LaOH (space group F-43m)
functional: vdW-DF3-opt1
electron effective mass: 0.99 m_e